According to r²SCAN+rVV10, one Hf atom on free-standing monolayer h-BN with a Stone-Wales defect (at the transition state for passing through) (remark: the atom heals the defect) has an energy required to deform the sheet of 0.20 eV.
At the r²SCAN+rVV10 level, one Nb atom on free-standing monolayer 1H-MoSe2 with a vacancy of one Mo and three of its Se neighbours (cut from the upper face) (at the transition state for passing through) shows an energy required to deform the sheet of 1.30 eV.